First-principles data

MACE-MPA-0 (machine-learned potential) gives a neutral missing O atom (v_O) (4-fold site) in Sr₂TiSnO₆ (I4/m, No. 87) (30-atom cell, from the pure elements) a formation energy of 4.0 eV.
SevenNet-l3i5 (machine-learned potential) gives a neutral Al interstitial in EuCo2Al9 (P6/mmm) (24-atom cell, from the pure elements) a formation energy of 1.5 eV.
PBEsol gives a neutral native Cd interstitial (Cdᵢ) in cadmium tin arsenide (R3̄m, No. 166) (28-atom cell, from the pure elements) a formation energy of 1.0 eV.
r2SCAN predicts that a neutral missing Na atom (v_Na) in sodium iodide (Fm3̄m, No. 225) (32-atom cell, Na-rich) has a formation energy of 4.1 eV.